Compound, Case, Functional, Remark, Result
Be substituting for Ni in amorphous Ni₅₅W₄₅, avg. over sites, PBEsol on r²SCAN geometries, not checked against measurements; a learned potential made the glass; only 2 sites gave a value; sites were chosen for an easy hop of the host's atom, impurity–vacancy binding energy with a neighboring V_Ni (positive values mean attraction) -0.06 eV; migration barrier into a neighboring Ni vacancy 1.03 eV
hydroxylated rutile SnO₂ (110) surface with terminal and bridging OH densities of 4.7 and 4.7 nm⁻² respectively, "reaction O-H* + Sn(iPr)(NMe2)3 → O-Sn(iPr)(NMe2)2* + HNMe2 (first ligand exchange), 1.29 nm² slab cell", r²SCAN+rVV10, other bonds change too; sensitive to the slab's thickness, "d(Sn-O) of the new bond, product 2.04 Å"
"Zn-site-doped InGaZnO₄ (R3m, W/(W + Zn) = 4 at.%, N_W = 4.9×10²⁰ cm⁻³)", "Ga/Zn layer-ordered crystal, charge-neutral dopants repeated periodically, cell at the pristine-host r2SCAN lattice, dopant site 3m, spin-orbit omitted", LAK on r²SCAN geometries, not checked against measurements, "lowest maj.-spin W d-level centroid in the CB, E − E_VBM 1.99 eV; Ed,min − EV for the lowest majority-spin W d level in the conduction band 1.99 eV; maximum energy of the lowest majority-spin W d-like conduction-band resonance above E_VBM 1.99 eV; electron occupancy of the lowest spin-up (majority) W d level in the conduction band 100 %; fraction on W of the lowest W d level in the majority-spin conduction band 71 %"
acid hydrolysis of the B-O bond in BF₂-OSi(OH)₃ (a borosilicate glass cluster model) with H₃O⁺ in aqueous solution, "3 additional explicit H₂O, etchant at 1 mol L⁻¹, associative reaction path", r²SCAN-D4/SMD//B3LYP-D4, this method missed its lab check, "G_rel of the product complex (25 °C, reference: infinitely separated reactants) 2.1 kJ mol⁻¹"
self-trapped holes (a peroxide at charge +2) in amorphous In-Ga-Zn oxide (In:Ga:Zn = 1:1:2), "on atoms within a few Å of an O site at the top of the valence band, originally bonded to Zn at 1.95 Å, Zn at 2.02 Å, In at 2.12 Å, In at 2.35 Å, Fermi level at the conduction band minimum, against the perfect film", DFT-HSE06, "a learned potential made the glass; not checked against measurements, and a related check on crystals missed; one site in one model", charged-state formation energy (q = +2) 3.33 eV
(112)[1-10] symmetric tilt grain boundary in C11b WSi2, "normal tension at 0 K with lateral dimensions held fixed, 42-site periodic bicrystal 4.5 Å wide at its narrowest, boundaries 14 Å apart", DFT-r2SCAN, not checked against measurements, Δσ_ITS relative to the perfect crystal pulled along the same direction in its primitive cell -36.2 %
"Gd-substituted BaTiO₃ perovskite (2 Gd replacing Ba, 1 Ba vacancy, 8-f.u. cell)", "lowest-energy configuration found, relaxed to zero stress, space group P4mm", DD-PBE0 on r²SCAN+rVV10 geometries, not checked against measurements; functionals give different forms of the perovskite cell; 4f levels left out, calculated band gap 3.56 eV
zincite (zinc(II) oxide), "Pt_Zn center, charge -1, spin 1/2, about Cs symmetry, nucleus: Zn with 4 O at 1.98 to 1.99 Å, 2.85 Å from the atom with the most spin, mean of 2 alike", DFT-HSE06, -, spin density integrated over the atom's Voronoi cell 0.026 electrons; net s-electron spin within the atom's projector augmented-wave sphere -0.001 electrons; integrated d spin density inside the atomic PAW sphere 0.008 electrons